Simulation summary

We ran r²SCAN on tetragonal Rh₂IrAl₃ intermetallic [P4/mmm] and found that its mean Bader basin volume (Rh) is 21.2 Å³, its mean Bader basin volume (Ir) is 23.2 Å³ and its mean Bader basin volume (Al) is 4.7 Å³.
We ran r2SCAN+rVV10 on tetragonal K₃Cd₂Cl₇ (potassium cadmium chloride) [I4/mmm] and found that its mean Bader basin volume (K) is 23.3 Å³, its mean Bader basin volume (Cd) is 15.0 Å³ and its mean Bader basin volume (Cl) is 33.2 Å³.
When hexagonal SrMg₂Ag₃ intermetallic [P6/mmm] is calculated with r²SCAN, the mean Bader basin volume (Sr) is 21.9 Å³, the mean Bader basin volume (Mg) is 8.2 Å³ and the mean Bader basin volume (Ag) is 32.8 Å³.
We ran r2SCAN+rVV10 on triclinic KCmCl₄ [P1̄] and found that its mean Bader basin volume (K) is 20.9 Å³, its mean Bader basin volume (Cm) is 19.0 Å³ and its mean Bader basin volume (Cl) is 31.8 Å³.
We ran r²SCAN on CaNiNb2N4 [Cmcm] and found that its mean Bader basin volume (Ca) is 11.0 Å³, its mean Bader basin volume (Ni) is 9.2 Å³, its mean Bader basin volume (Nb) is 10.3 Å³ and its mean Bader basin volume (N) is 12.0 Å³.
We ran r2SCAN+rVV10 on tetragonal Rb₃TlBr₄ (rubidium thallium bromide) [I4/mmm] and found that its mean Bader basin volume (Rb) is 29.2 Å³, its mean Bader basin volume (Tl) is 34.9 Å³ and its mean Bader basin volume (Br) is 46.3 Å³.
When triclinic AgZn₂PuO₆ (silver zinc plutonium oxide) [P1] is calculated with r2SCAN+U, the mean Bader basin volume (Ag) is 16.6 Å³, the mean Bader basin volume (Zn) is 10.1 Å³, the mean Bader basin volume (Pu) is 14.3 Å³ and the mean Bader basin volume (O) is 13.5 Å³.
When tetragonal ClF₆ReTl₃ [P4/mbm] is calculated with r²SCAN, the mean Bader basin volume (Tl) is 29.6 Å³, the mean Bader basin volume (Re) is 11.5 Å³, the mean Bader basin volume (Cl) is 28.9 Å³ and the mean Bader basin volume (F) is 15.1 Å³.